Simulation summary

HSE run on sapphire (Al2O3), gallium–vacancy defect pair (Ga_Al–Vac_Al), charge 0, spin 3/2, about C1 symmetry, nucleus: Al with 6 O at 1.82 to 1.98 Å, 4.69 Å from the atom with the most spin, mean of 2 alike (remark: a state with opposed spins is lower; the ground state is unsure; the isotropic part lacks core polarization) finished: ²⁷Al principal hyperfine constant Aii (smallest in magnitude) = -7.32 MHz, intermediate-magnitude principal value of the ²⁷Al hyperfine tensor = -8.69 MHz, largest-magnitude principal value of the ²⁷Al hyperfine tensor = -8.86 MHz
HSE run on wurtzite GaN (space group P63mc), Al on Ga's site next to Be on Ga's site, charge 0, spin 1/2, about Cs symmetry, nucleus: Al with 4 N at 1.88 to 1.90 Å, part of the defect, 1.89 Å from the atom with the most spin (remark: the isotropic part lacks core polarization) finished: ²⁷Al principal hyperfine constant Aii (smallest in magnitude) = -25.7 MHz, intermediate-magnitude principal value of the ²⁷Al hyperfine tensor = -28.7 MHz, largest-magnitude principal value of the ²⁷Al hyperfine tensor = -29.5 MHz
HSE run on wurtzite AlN (space group P63mc), Si on Al's site next to interstitial N, charge +1, spin 1/2, about Cs symmetry, nucleus: Al with 4 N at 1.87 to 1.88 Å, 3.7 Å from the atom with the most spin, mean of 2 alike (remark: the isotropic part lacks core polarization) finished: ²⁷Al principal hyperfine constant Aii (smallest in magnitude) = 3.32 MHz, intermediate-magnitude principal value of the ²⁷Al hyperfine tensor = 3.37 MHz, largest-magnitude principal value of the ²⁷Al hyperfine tensor = 5.05 MHz
HSE run on cubic diamond (C), aluminum–beryllium defect pair (Al_C–Be_C), charge +1, spin 1, about C3v symmetry, nucleus: Al with 1 Be at 1.94 Å and 6 C at 1.96 to 2.14 Å, part of the defect, 1.96 Å from the atom with the most spin (remark: the isotropic part lacks core polarization) finished: ²⁷Al principal hyperfine constant Aii (smallest in magnitude) = -68.2 MHz, intermediate-magnitude principal value of the ²⁷Al hyperfine tensor = -68.2 MHz, largest-magnitude principal value of the ²⁷Al hyperfine tensor = -83.9 MHz
HSE run on monoclinic ZrO2 (space group P21/c), Al on Zr's site next to Y on Zr's site, charge -1, spin 1/2, about C1 symmetry, nucleus: Al with 6 O at 1.86 to 2.12 Å, part of the defect, 1.89 Å from the atom with the most spin (remark: this charge is never the stable one; the isotropic part lacks core polarization) finished: ²⁷Al principal hyperfine constant Aii (smallest in magnitude) = -12.2 MHz, intermediate-magnitude principal value of the ²⁷Al hyperfine tensor = -14.4 MHz, largest-magnitude principal value of the ²⁷Al hyperfine tensor = -15.0 MHz